Calculated properties

* Ta<sub>3</sub>MoS<sub>8</sub>, two-dimensional (2D) nanosheet: MACE-MPA-0 (machine-learned potential) formation energy per atom -1.0 eV per atom
* HfZrSi2O8 (space group I-4m2): PBE0@PBE calculated VBM–CBM gap 7.7 eV